surface-hydroxylated anatase TiO2(001) (4.7 OH_t/nm²), Ti atom (in Br3Ti; bonded to 3 Br, and to 2 O of the surface) of the adsorbed product of the step O-H* + TiBr4 → O-TiBr3* + HBr, surface coverage 0.78 nm⁻² by r²SCAN+rVV10 (remark: the real surface's full reconstruction is left out; the product may have lower forms) → minimum Ti–Br bond length 2.36 Å, maximum Ti–Br bond length 2.49 Å, minimum adsorbate–substrate bond length d(Ti–O) 1.80 Å, maximum Ti–O bond distance to the substrate 2.09 Å, Δz above the uppermost heavy atom of the adsorbate-free surface 1.2 Å